Compound  Space group  Case  Method  Remark  Isotropic hyperfine coupling constant of ¹⁷⁷Hf [MHz]  Dipolar ¹⁷⁷Hf hyperfine coupling constant T (A∥ = a_iso + 2T) [MHz]
o-hafnium oxide  Pca21  scandium-fluorine pair (Sc_{Hf}–F_{O}), charge -1, spin 1/2, on the O site with 3 Hf at a mean 2.10 Å, about C1 symmetry, nucleus: Hf with 6 O at 2.06 to 2.34 Å and 1 F at 2.32 Å, with the most spin  PBEsol on HSE06 geometries  hardly checked against measurements for such a metal; this charge is never the stable one; the electron may be partly the host's own; the orbital term is left out, and may be large; the isotropic part lacks core polarization  12.4  6.02